Simulation summary

Crystal & System & Theory & Remark & Result \\
\hline
NiCl$_2$ adsorbed on the mixed aluminum/nickel-terminated (110) face of NiAl already carrying 12.8 aluminum adatoms per square nanometer & in-plane cell area 0.94 nm² & optB88-vdW//rev-vdW-DF2 & the same calculation in rev-vdW-DF2 missed its lab check on clean surfaces; it may split as it lands & adsorption energy (negative if bound) -4.71 eV; change in adsorption energy from the clean surface (positive if weaker) -1.62 eV \\
Si$_2$H$_6$ adsorbed on Si-terminated tetragonal WSi$_2$(112) precovered with 4.0 N(CH$_3$)$_2$ per nm² & in-plane cell area 1.24 nm² & rev-vdW-DF2 & this method missed its lab check on clean surfaces & adsorption energy (negative if bound) -0.34 eV; change in adsorption energy from the clean surface (positive if weaker) 0.05 eV \\
SiH$_3$ on H-terminated Si(111), all top-layer Si dangling bonds capped by H & coverage 0.87 × 10¹⁴ cm⁻², molecular state & RPBE-D3//r²SCAN+rVV10 & not checked against measurements; at best metastable, as a reacted form is lower in r2SCAN+rVV10 & adsorption energy (negative if bound) -0.18 eV \\
NiCl2 adsorbed on Ni-terminated δ-Ni2Si(100) (axes b < a < c) precovered with 3.8 N(CH3)2 per nm² & 1.05 nm² cell & RPBE//rev-vdW-DF2 & the same calculation in rev-vdW-DF2 missed its lab check on clean surfaces; the surface itself rearranges; the layer rearranges into a higher form than its reference, and a lower one may exist & adsorption energy (negative if bound) -1.10 eV; change in adsorption energy from the clean surface (positive if weaker) 1.65 eV \\
C2H6 adsorbed on Ir(100) & - & optB88-vdW//rev-vdW-DF2 & the same calculation in rev-vdW-DF2 missed its lab check & adsorption energy (negative if bound) -0.35 eV; formation energy (against CH4(g) and H2(g)) 0.36 eV \\
F-precovered Ru(0001) (11.8 F per nm²) with adsorbed Si$_2$H$_6$ & in-plane cell area 1.02 nm² & r²SCAN+rVV10//rev-vdW-DF2 & the same calculation in rev-vdW-DF2 missed its lab check on clean surfaces; it may split as it lands & adsorption energy (negative if bound) -1.29 eV \\
Ni(CH2CHCH2)2 adsorbed on Si-terminated NiSi2(111) precovered with 7.8 H per nm² & 1.15 nm² cell & r²SCAN+rVV10//rev-vdW-DF2 & the same calculation in rev-vdW-DF2 missed its lab check on clean surfaces; the layer rearranges into a higher form than its reference, and a lower one may exist & adsorption energy (negative if bound) -1.55 eV; change in adsorption energy from the clean surface (positive if weaker) 1.62 eV \\
SiMe3Cl adsorbed on Ge(100)-(2×1), with one SH and one H on each dimer, and every SH on the same side of the row & coverage 0.78 × 10¹⁴ cm⁻², molecular state & HSE06-D3//r²SCAN+rVV10 & not checked against measurements & adsorption energy (negative if bound) -0.48 eV \\
aminobenzene adsorbed on the pristine ZrN(100) surface & coverage 0.73 × 10¹⁴ cm⁻², molecular state & r²SCAN+rVV10 in VASP & this method missed its lab check & adsorption energy (negative if bound) -1.69 eV \\
ethanethiol inhibitor adsorbed on uncovered Ag(111) & coverage 0.87 × 10¹⁴ cm⁻², molecular state & rev-vdW-DF2 & the same calculation in r2SCAN+rVV10 missed its lab check & adsorption energy (negative if bound) -0.59 eV \\
Cl-precovered Mo(110) (8.9 Cl per nm²) with adsorbed CO & in-plane cell area 1.12 nm² & r²SCAN+rVV10//rev-vdW-DF2 & the same calculation in rev-vdW-DF2 missed its lab check on clean surfaces & adsorption energy (negative if bound) -1.27 eV; change in adsorption energy from the clean surface (positive if weaker) 0.90 eV \\
HNMe2 adsorbed on bare rutile GeO2(110) & coverage 0.93 × 10¹⁴ cm⁻², molecular state & ωB97M-V//r²SCAN+rVV10 & depends on the slab's thickness & adsorption energy (negative if bound) -2.43 eV \\
Si$_2$Cl$_6$ adsorbed on α-cristobalite SiO$_2$(101) with 4.9 F per nm² & coverage 0.61 × 10¹⁴ cm⁻², molecular state & r²SCAN+rVV10 & not checked against measurements & adsorption energy (negative if bound) -0.49 eV \\
SiH$_3$N(CH$_3$)$_2$ adsorbed on Si-terminated Mo$_3$Si(110) precovered with 7.4 Br per nm² & in-plane cell area 1.35 nm² & optB88-vdW//rev-vdW-DF2 & the same calculation in rev-vdW-DF2 missed its lab check on clean surfaces & adsorption energy (negative if bound) -0.56 eV \\
Cl atom on Si-terminated IrSi(011) with axes b < a < c and a CH$_2$CHCH$_2$ precoverage of 2.5 nm⁻² & in-plane cell area 1.57 nm² & RPBE//rev-vdW-DF2 & the same calculation in rev-vdW-DF2 missed its lab check on clean surfaces & adsorption energy (negative if bound) -2.93 eV; change in adsorption energy from the clean surface (positive if weaker) 0.37 eV \\
Br/Al$_3$Ta(110) (adatom, Al-terminated surface, preadsorbed C at 8.6 nm⁻²) & in-plane cell area 1.4 nm² & RPBE//rev-vdW-DF2 & the same calculation in rev-vdW-DF2 missed its lab check on clean surfaces; the surface itself rearranges; the layer rearranges into a lower form than its reference; the layer has a lower arrangement that the search missed; may include a further rebuilding of the surface & adsorption energy (negative if bound) -3.53 eV \\
RuCl4 adsorbed on Al-terminated RuAl(100) precovered with 6.5 CH3 per nm² & 1.07 nm² cell & optB88-vdW//rev-vdW-DF2 & the same calculation in rev-vdW-DF2 missed its lab check on clean surfaces; the layer rearranges into a higher form than its reference, and a lower one may exist & adsorption energy (negative if bound) -2.73 eV; change in adsorption energy from the clean surface (positive if weaker) 4.21 eV \\
Rh(EtCp)(chd) adsorbed on Rh(211) precovered with 7.9 O per nm² & 1.78 nm² cell, chd: 1,3-cyclohexadiene & rev-vdW-DF2 & this method missed its lab check on clean surfaces; the layer rearranges into a higher form than its reference, and a lower one may exist; an adsorbate's ring lies on the surface, and has nearly left its metal & adsorption energy (negative if bound) -1.32 eV; change in adsorption energy from the clean surface (positive if weaker) 2.31 eV \\
SiHCl3 adsorbed on Si-terminated C54-TiSi2(111) precovered with 8.8 Br per nm² & 1.36 nm² cell & optB88-vdW//rev-vdW-DF2 & the same calculation in rev-vdW-DF2 missed its lab check on clean surfaces; the surface itself rearranges; the layer has a lower arrangement that the search missed; the search may have missed a lower arrangement of the layer; may include a further rebuilding of the surface; the layer is metastable & adsorption energy (negative if bound) -0.51 eV \\
AlI$_3$ on Al-terminated theta-phase CuAl$_2$(001) with a preadsorbed iodine density of 6.8 × 10¹⁴ atoms/cm² & in-plane cell area 1.46 nm² & optB88-vdW//rev-vdW-DF2 & the same calculation in rev-vdW-DF2 missed its lab check on clean surfaces; the surface itself rearranges & adsorption energy (negative if bound) -0.68 eV \\
AlEt3 adsorbed on fluorinated anatase TiO2(101), with 5.2 terminal F and 5.2 bridging F per nm² & coverage 0.86 × 10¹⁴ cm⁻², molecular state & RPBE-D3//r²SCAN+rVV10 & not checked against measurements; the gap nearly closes, so it's sensitive to the cell and method; counts from the monomer, though the vapour can be largely dimers; at best metastable, as a reacted form is lower in r2SCAN+rVV10 & adsorption energy (negative if bound) -1.31 eV \\
MoO$_2$Cl$_2$ on the pristine TiO$_2$-terminated (001) surface of tetragonal SrTiO$_3$ & coverage 0.83 × 10¹⁴ cm⁻², molecular state & RPBE-D3//r²SCAN+rVV10 & not checked against measurements; the real surface's reconstruction is left out; at best metastable, as a reacted form is lower in r2SCAN+rVV10 & adsorption energy (negative if bound) -2.35 eV \\
atomic N adsorbed on diamond(111), with one H on each top C atom & 1.14/nm² coverage & rev-vdW-DF2//r²SCAN+rVV10 & not checked against measurements; at best metastable, as a reacted form is lower in r2SCAN+rVV10 & adsorption energy (negative if bound) -0.12 eV; adsorption energy (against half a free N2 molecule) 5.04 eV \\
SiH2(NEt2)2 adsorbed on bare bixbyite In2O3(111) & coverage 0.56 × 10¹⁴ cm⁻², molecular state & RPBE-D3//r²SCAN+rVV10 & not checked against measurements; at best metastable, as a reacted form is lower in r2SCAN+rVV10 & adsorption energy (negative if bound) -1.43 eV \\